Relaxed structures from a DFT study of Pd at the (21-31) twin boundary in hcp Ru

They can include metastable forms and reference structures, such as a clean host or a free molecule. Learned potentials proposed many of the starting structures, and made any amorphous part.

A slab (PdRu167, net moment 2.6 μB), relaxed in r2SCAN with the first 24 atoms held:
168
Lattice="8.6692 6.1701 0 -6.474 6.1701 0 0 0 36.56" pbc="T T F"
Ru -3.426 5.297 16.71
Ru 1.621 5.297 16.71
Ru 6.669 5.297 16.71
Ru -2.357 2.965 16.772
Ru 2.691 2.965 16.772
Ru 1.265 9.135 16.772
Ru 0.242 3.263 17.549
Ru -1.184 9.433 17.549
Ru 3.864 9.433 17.549
Ru -5.107 6.9 17.895
Ru -0.059 6.9 17.895
Ru 4.989 6.9 17.895
Ru -2.416 6.271 18.692
Ru 2.632 6.271 18.692
Ru 7.679 6.271 18.692
Ru -1.924 2.556 19.03
Ru 3.123 2.556 19.03
Ru 1.697 8.726 19.03
Ru -0.541 4.71 19.712
Ru 4.506 4.71 19.712
Ru 3.08 10.88 19.712
Ru 0.541 2.297 19.809
Ru -0.885 8.467 19.809
Ru 4.162 8.467 19.809
Ru -5.609 5.988 6.495
Ru -0.56 5.984 6.496
Ru 4.49 5.985 6.495
Ru 0.568 3.568 6.617
Ru -0.845 9.748 6.623
Ru 4.199 9.741 6.618
Ru -1.928 3.945 7.256
Ru 3.121 3.941 7.257
Ru 1.694 10.115 7.255
Ru -0.901 1.529 7.425
Ru -2.319 7.7 7.419
Ru 2.723 7.699 7.423
Ru 1.646 1.754 8.111
Ru 0.218 7.919 8.111
Ru 5.265 7.921 8.115
Ru -3.785 5.567 8.197
Ru 1.265 5.562 8.197
Ru 6.312 5.565 8.199
Ru -1.262 5.819 8.944
Ru 3.785 5.819 8.943
Ru 2.359 11.989 8.944
Ru -0.167 3.413 9.081
Ru -1.591 9.58 9.082
Ru 3.456 9.583 9.082
Ru -2.703 3.725 9.814
Ru 2.346 3.725 9.814
Ru 0.92 9.895 9.815
Ru -3.04 7.487 9.978
Ru 2.007 7.486 9.977
Ru 7.056 7.487 9.979
Ru 0.91 1.617 10.702
Ru -0.517 7.786 10.703
Ru 4.53 7.786 10.702
Ru -4.491 5.386 10.828
Ru 0.556 5.385 10.828
Ru 5.604 5.386 10.828
Ru -1.967 5.671 11.559
Ru 3.081 5.671 11.559
Ru 1.655 11.841 11.559
Ru -0.89 3.261 11.706
Ru 4.158 3.261 11.706
Ru 2.732 9.43 11.706
Ru -3.419 3.569 12.402
Ru 1.629 3.568 12.402
Ru 0.203 9.738 12.402
Ru -3.765 7.316 12.571
Ru 1.283 7.316 12.572
Ru 6.33 7.316 12.572
Ru 0.184 1.429 13.315
Ru -1.242 7.599 13.315
Ru 3.805 7.599 13.315
Ru -5.232 5.206 13.444
Ru -0.184 5.205 13.444
Ru 4.863 5.205 13.444
Ru -2.7 5.505 14.167
Ru 2.348 5.504 14.168
Ru 7.395 5.505 14.168
Ru -1.617 3.084 14.281
Ru 3.431 3.084 14.281
Ru 2.005 9.254 14.281
Ru 0.881 3.383 14.972
Ru -0.545 9.553 14.972
Ru 4.503 9.553 14.971
Ru -4.456 7.173 15.223
Ru 0.592 7.173 15.223
Ru 5.639 7.173 15.223
Ru -0.496 1.285 15.956
Ru -0.884 5.07 16.049
Ru 4.163 5.069 16.049
Ru -1.922 7.455 15.957
Ru 3.125 7.455 15.956
Ru 2.737 11.24 16.049
Ru -3.024 4.407 20.518
Ru 2.024 4.407 20.52
Ru 0.597 10.576 20.518
Ru -4.124 6.787 20.628
Ru 0.923 6.786 20.63
Ru 5.97 6.785 20.627
Ru -0.17 0.356 21.377
Ru -1.595 6.526 21.377
Ru 3.452 6.525 21.377
Ru -1.253 2.75 21.593
Ru 3.794 2.749 21.593
Ru 2.367 8.918 21.594
Ru 1.265 2.455 22.278
Ru -0.16 8.624 22.278
Ru 4.887 8.623 22.277
Ru -4.869 4.861 22.371
Ru 0.177 4.86 22.369
Ru 5.226 4.862 22.368
Ru -2.345 4.566 23.111
Ru 2.699 4.566 23.115
Ru 1.275 10.736 23.11
Ru -3.411 6.968 23.258
Ru 1.636 6.968 23.261
Ru 6.685 6.97 23.261
Ru 0.539 0.504 23.979
Ru -0.885 6.671 23.983
Ru 4.159 6.674 23.977
Ru -0.539 2.927 24.151
Ru -1.965 9.094 24.151
Ru 3.083 9.095 24.15
Ru 1.989 2.623 24.86
Ru 0.563 8.793 24.858
Ru 5.61 8.795 24.863
Ru -4.137 5.032 24.987
Ru 0.916 5.034 25.018
Ru 5.957 5.033 24.99
Ru -1.614 4.742 25.731
Ru 3.437 4.741 25.735
Ru 2.012 10.91 25.73
Ru -2.682 7.144 25.859
Ru 2.369 7.142 25.865
Ru 7.413 7.145 25.862
Ru -5.203 6.842 26.578
Ru 4.893 6.843 26.574
Ru -0.163 6.851 26.592
Ru -1.252 9.261 26.747
Ru 0.179 3.084 26.751
Ru 3.794 9.244 26.754
Ru -2.336 2.776 27.48
Ru 2.716 2.78 27.465
Ru 1.285 8.944 27.475
Ru -3.428 5.175 27.612
Ru 1.612 5.181 27.614
Ru 6.659 5.182 27.606
Ru 4.159 4.903 28.348
Ru -0.894 4.921 28.36
Ru -1.96 7.283 28.444
Ru 3.107 7.285 28.431
Ru 2.71 11.097 28.354
Ru -0.513 1.128 28.455
Ru -4.486 7.034 29.132
Ru 0.53 7.092 29.132
Ru 5.599 7.055 29.13
Ru 0.938 3.239 29.292
Ru -0.475 9.482 29.3
Ru 4.572 9.473 29.302
Ru 3.453 2.883 29.933
Ru 2.035 9.106 29.929
Ru -1.618 2.924 29.954
Ru -2.717 5.348 30.064
Ru 7.364 5.352 30.064
Pd 2.316 5.397 30.204

A slab (PdRu168, net moment 0.3 μB), relaxed in r2SCAN with the first 24 atoms held:
169
Lattice="8.6692 6.1701 0 -6.474 6.1701 0 0 0 36.56" pbc="T T F"
Ru -3.426 5.297 16.71
Ru 1.621 5.297 16.71
Ru 6.669 5.297 16.71
Ru -2.357 2.965 16.772
Ru 2.691 2.965 16.772
Ru 1.265 9.135 16.772
Ru 0.242 3.263 17.549
Ru -1.184 9.433 17.549
Ru 3.864 9.433 17.549
Ru -5.107 6.9 17.895
Ru -0.059 6.9 17.895
Ru 4.989 6.9 17.895
Ru -2.416 6.271 18.692
Ru 2.632 6.271 18.692
Ru 7.679 6.271 18.692
Ru -1.924 2.556 19.03
Ru 3.123 2.556 19.03
Ru 1.697 8.726 19.03
Ru -0.541 4.71 19.712
Ru 4.506 4.71 19.712
Ru 3.08 10.88 19.712
Ru 0.541 2.297 19.809
Ru -0.885 8.467 19.809
Ru 4.162 8.467 19.809
Pd 1.946 5.722 5.672
Ru -5.61 5.987 6.489
Ru -0.604 5.975 6.487
Ru 4.533 6.028 6.471
Ru 0.542 3.578 6.598
Ru 4.194 9.747 6.619
Ru -0.839 9.756 6.625
Ru 3.105 3.908 7.239
Ru -1.936 3.937 7.263
Ru 1.696 10.11 7.258
Ru -0.898 1.526 7.426
Ru -2.315 7.697 7.417
Ru 2.736 7.698 7.395
Ru 1.644 1.765 8.098
Ru 0.216 7.923 8.109
Ru 5.264 7.916 8.118
Ru -3.787 5.57 8.2
Ru 1.238 5.557 8.217
Ru 6.328 5.559 8.216
Ru 3.79 5.814 8.926
Ru 2.361 11.989 8.945
Ru -1.273 5.822 8.956
Ru -0.17 3.413 9.09
Ru -1.593 9.584 9.082
Ru 3.46 9.589 9.09
Ru -2.704 3.728 9.818
Ru 2.35 3.728 9.813
Ru 0.931 9.888 9.819
Ru -3.045 7.492 9.978
Ru 2.011 7.486 9.971
Ru 7.058 7.488 9.98
Ru 0.909 1.618 10.699
Ru -0.518 7.788 10.694
Ru 4.531 7.783 10.699
Ru -4.491 5.388 10.829
Ru 0.555 5.384 10.828
Ru 5.604 5.383 10.826
Ru -1.968 5.674 11.56
Ru 3.081 5.671 11.553
Ru 1.656 11.841 11.559
Ru -0.888 3.263 11.706
Ru 4.157 3.262 11.705
Ru 2.734 9.428 11.707
Ru -3.418 3.569 12.404
Ru 1.628 3.57 12.404
Ru 0.204 9.738 12.402
Ru -3.767 7.317 12.571
Ru 1.284 7.315 12.568
Ru 6.33 7.315 12.572
Ru 0.183 1.43 13.314
Ru -1.242 7.6 13.316
Ru 3.806 7.598 13.315
Ru -5.233 5.206 13.444
Ru 4.863 5.205 13.443
Ru -0.186 5.207 13.45
Ru -2.701 5.505 14.167
Ru 2.347 5.505 14.167
Ru 7.394 5.505 14.167
Ru -1.617 3.085 14.282
Ru 3.432 3.085 14.281
Ru 2.005 9.254 14.281
Ru 0.882 3.382 14.972
Ru -0.544 9.553 14.971
Ru 4.503 9.552 14.972
Ru -4.456 7.173 15.222
Ru 0.592 7.173 15.223
Ru 5.64 7.173 15.223
Ru -0.496 1.285 15.956
Ru -0.885 5.069 16.047
Ru 4.163 5.069 16.048
Ru -1.922 7.456 15.955
Ru 3.125 7.455 15.956
Ru 2.737 11.24 16.049
Ru -3.024 4.407 20.518
Ru 2.024 4.407 20.519
Ru 0.597 10.577 20.518
Ru -4.125 6.786 20.627
Ru 0.923 6.786 20.627
Ru 5.971 6.786 20.627
Ru -0.169 0.356 21.378
Ru -1.595 6.526 21.377
Ru 3.452 6.526 21.377
Ru -1.253 2.749 21.593
Ru 3.795 2.749 21.593
Ru 2.368 8.919 21.593
Ru 1.266 2.454 22.278
Ru -0.16 8.624 22.278
Ru 4.888 8.624 22.278
Ru -4.869 4.862 22.37
Ru 0.179 4.863 22.37
Ru 5.226 4.863 22.37
Ru -2.346 4.566 23.111
Ru 2.702 4.566 23.111
Ru 1.276 10.736 23.112
Ru -3.411 6.968 23.261
Ru 1.637 6.968 23.261
Ru 6.684 6.968 23.261
Ru 0.539 0.504 23.981
Ru -0.888 6.674 23.981
Ru 4.16 6.674 23.982
Ru -0.538 2.925 24.153
Ru -1.964 9.096 24.152
Ru 3.083 9.095 24.153
Ru 1.99 2.623 24.86
Ru 0.564 8.793 24.86
Ru 5.611 8.793 24.86
Ru -4.138 5.031 24.991
Ru 0.91 5.031 24.991
Ru 5.958 5.031 24.991
Ru -1.613 4.742 25.731
Ru 3.435 4.742 25.731
Ru 2.008 10.912 25.731
Ru -2.683 7.146 25.862
Ru 2.366 7.146 25.863
Ru 7.413 7.145 25.861
Ru -5.206 6.844 26.583
Ru -0.158 6.845 26.581
Ru 4.89 6.846 26.582
Ru 0.179 3.086 26.746
Ru -1.248 9.256 26.747
Ru 3.801 9.256 26.747
Ru -2.332 2.77 27.479
Ru 2.715 2.773 27.479
Ru 1.287 8.943 27.479
Ru -3.43 5.178 27.616
Ru 1.618 5.179 27.616
Ru 6.666 5.18 27.615
Ru -0.521 1.111 28.449
Ru -0.902 4.924 28.359
Ru 4.144 4.926 28.36
Ru -1.948 7.283 28.445
Ru 3.102 7.285 28.448
Ru 2.72 11.092 28.361
Ru -4.49 7.056 29.139
Ru 0.556 7.056 29.136
Ru 5.612 7.058 29.143
Ru 0.953 3.303 29.303
Ru -0.475 9.472 29.302
Ru 4.575 9.469 29.301
Ru -1.589 2.938 29.938
Ru 3.455 2.931 29.943
Ru 2.02 9.098 29.943
Ru -2.723 5.345 30.065
Ru 2.32 5.348 30.066
Ru 7.37 5.344 30.064
